Task: estimate the SCAN+rVV10 result for MgGaAlS3Te (P1).
Answer: hole mass (harmonic mean over directions) 1.346 m_e

Task: estimate the r2SCAN meta-GGA result for SrGeV2O8 (C2/m).
Answer: hole mass (harmonic mean over directions) 1.891 m_e

Q: What does DFT (PBEsol) give for InAlS2 (P-1)?
A: The hole mass (harmonic mean over directions) is 0.493 m_e, the shear modulus (Hill average) is 11.51 GPa, the Young's modulus (Hill average) is 29.83 GPa, the Poisson's ratio (Hill average) is 0.296, the longitudinal speed of sound in a polycrystal is 3.280 km/s and the transverse speed of sound in a polycrystal is 1.765 km/s.

Q: What does r2SCAN+rVV10 give for Ti4Mn4Co4Sn3Ge (P-43m) (remark: doubtful: the gap is so narrow that the bands may be inverted)?
A: The hole mass (harmonic mean over directions) is 0.412 m_e.

Q: What does DFT (PBEsol) give for LaAgSeTe (R-3m)?
A: The hole mass (harmonic mean over directions) is 0.652 m_e.

Task: estimate the DFT-LDA result for BiInSb2Se6 (Cm) (remark: doubtful).
Answer: hole mass (harmonic mean over directions) 0.658 m_e

Q: What does rVV10 give for Nb2W2O11 (R-3m) (remark: doubtful)?
A: The hole mass (harmonic mean over directions) is 2.611 m_e.

Q: What does r2SCAN meta-GGA give for AgBS2 (P21)?
A: The hole mass (harmonic mean over directions) is 1.291 m_e, the shear modulus (Hill average) is 13.05 GPa, the Young's modulus (Hill average) is 34.84 GPa, the Poisson's ratio (Hill average) is 0.335, the longitudinal speed of sound in a polycrystal is 3.644 km/s and the transverse speed of sound in a polycrystal is 1.815 km/s.